Crystal; Symmetry; System; Method; Seebeck coefficient α (n-type, carrier concentration 10¹⁸/cm³, 300 K, τ(E) ∝ 1/DOS(E)) [μV/K]; Thermopower at 300 K for hole doping of 10¹⁸ cm⁻³ (scattering rate ∝ DOS) [μV/K]
cubic Cs2TlSbBr6; Fm-3m; temperature: 300, doping: 18; scattering in proportion to the density of states in r²SCAN with spin-orbit coupling; -214; 191